- a-SiO$_{2}$/a-InGaZnO$_{4}$ stack (model 2), In atom (bonded to 5 O at 2.12 to 2.19 Å and 1 F at 2.36 Å; bonded to the added F; 1.8 Å into the amorphous InGaZnO4 from the interface) at an O vacancy with added 2 F (charge 0; 1.5 Å into the amorphous InGaZnO4 from the interface) in a stack: HSE (remark: one small model of the interface; includes a wider rearrangement of the stack) q$_{IAO}$(In) in the ground state 1.29 e